Simulation summary

* tetragonal ordered Sc$_{0.5}$Ga$_{0.25}$Al$_{0.25}$N [P4/mmm]: GGA-PBEsol (remark: without LO-TO splitting) highest Γ-point phonon frequency 726 cm^-1
* rhombohedral Ni$_3$Au$_2$ [R$\bar{3}$m]: GGA-PBEsol volume per atom 13.4 A^3/atom
* orthorhombic titania(010) surface [Pnma], 9.2 Å thick film: LDA γ$_{surf}$ 0.71 J m⁻²; vs experiment: TiO2 (rutile, P42/mnm): mean surface energy = 2.2 J/m² (calorimetry)
* tetragonal Cd$_3$STe$_2$(100) surface [I$\bar{4}$m2], 9.1 Å thick film: LDA (remark: doubtful: it includes the strain energy of another functional's geometry) γ$_{surf}$ 0.42 J m⁻²
* TaAs [I41md], neutral Ta-on-As antisite, 36-atom cell, As-rich: GGA-PBEsol energy of formation 5.44 eV
* chalcopyrite silver indium telluride(110) surface, 4.5 Å thick film: GGA-PBEsol valence band maximum below the vacuum level 5.42 eV
* PtNiSi$_2$, slab model of the (010) surface, approximately 12 Å thick, indexed in the ordered unit cell, with Co on the outermost Pt sites: GGA-PBE vacuum work function 4.62 eV
* monoclinic ordered Ge$_{0.25}$Si$_{0.75}$O$_2$ [C2], neutral v$_{\mathrm{Si}}$ (site 2 of 2), calculated in a cell of 24 atoms: GGA-PBEsol net spin magnetization integrated over the cell 4 μ_B, max. atomic spin moment m$_s$ 0.797 μ_B
* hexagonal CaCu$_5$ [P6/mmm], neutral v$_{\mathrm{Cu}}$ (8-fold site), calculated in a cell of 36 atoms: GGA-PBEsol density of states within about 0.4 eV of the Fermi energy 0.405 states/eV per atom
* ZrI2 [Pmn21], sheet, 1 layer: LDA valence band maximum below the vacuum level 4.09 eV
* WSSe, isolated sheet: HSE06@PBE (remark: doubtful) conduction band minimum below the vacuum level 3.05 eV
* monoclinic Mg$_2$ZnO$_3$ [P2/m]: GGA-PBEsol calculated widest band gap in the vicinity of the Fermi level 2.556 eV, calculated energy of the lowest unoccupied state relative to the highest occupied state 2.556 eV
* orthorhombic ordered ZnS$_{0.25}$Se$_{0.25}$Te$_{0.5}$ [Pmm2]: MACE-MPA-0 (machine-learned potential) polycrystalline shear modulus in the Voigt-Reuss-Hill approximation 23.05 GPa, isotropic Young's modulus in the Voigt–Reuss–Hill (VRH) scheme 60.08 GPa, Γ-point frequency of the computational cell's topmost phonon branch 260.3 cm^-1, polycrystalline Poisson's ratio ν (Hill average) 0.303, speed of sound (longitudinal, polycrystalline) 4.021 km s⁻¹, S-wave velocity of the polycrystalline material 2.137 km s⁻¹
* trigonal SnGe$_2$S$_3$Se$_3$ [P31m], isolated sheet, layer number N = 1: r2SCAN+rVV10 (remark: doubtful) valence band maximum below the vacuum level 6.10 eV
* rhombohedral Mg$_2$BeZn$_2$S$_5$ [R3m], As$_{\mathrm{S}}$ (next to 1 Be and 3 Zn), site fraction 1/20: r²SCAN (remark: doubtful: the moment doesn't fit the electron count, so bands are partly filled on this k-mesh) calculated widest band gap in the vicinity of the Fermi level 2.369 eV, calculated energy of the lowest unoccupied state relative to the highest occupied state 0.000 eV
* AgCuNiSn [Pmn21], (100) surface, 6.5 Å film: GGA-PBEsol γ$_{surf}$ 1.16 J m⁻²
* tetragonal Sr$_2$RuNbO$_6$ [I4/m], neutral Nb$_{\mathrm{Sr}}$, relative to the pure elements, supercell of 30 atoms: GGA-PBEsol energy of formation 3.83 eV
* hafnium dioxide, slab model of the (100) surface, ≈10 Å thick, O → S substitution at the outermost O sites: HSE06@PBE conduction band minimum below the vacuum level 4.54 eV
* Zn4Se3S [Cm]: GGA-PBEsol density ρ 5.097 g cm⁻³, mean nearest-neighbour (NN) spacing 2.383 Å, unit-cell parameter a 14.60 Å, b 3.931 Å, lattice parameter c 6.808 Å, interaxial angle β in the conventional cell 117.8 degrees
* Lu2AlGaO6 [R3]: GGA-PBE electron effective mass m* 0.40 m₀
* tetragonal CuInSn$_2$P$_4$ [I$\bar{4}$], neutral v$_{\mathrm{Sn}}$ (site 1 of 2), calculated in a cell of 32 atoms: GGA-PBEsol average nearest-neighbor outward relaxation at the defect site -0.287 Å, largest host-atom relaxation distance 0.294 Å
* orthorhombic ordered Hf$_{0.6}$Zr$_{0.4}$N [Immm], C$_{\mathrm{N}}$ (site 3 of 3), with 20% carbon: r²SCAN unit-cell parameter a 3.232 Å, b 4.564 Å, lattice parameter c 16.16 Å, avg. dopant–NN distance (6 neighbors) 2.277 Å, change in cell volume per atom 1.717 %
* trigonal YIn$_2$N$_3$(10$\bar{1}$0) surface [P$\bar{3}$m1], 8.9 Å thick film: PET-MAD-S 1.6 (machine-learned potential) γ$_{surf}$ 2.56 J m⁻²
* monoclinic NbReSi$_4$(100) surface [C2/m], 7.9 Å thick film: GGA-PBE γ$_{surf}$ 1.90 J m⁻²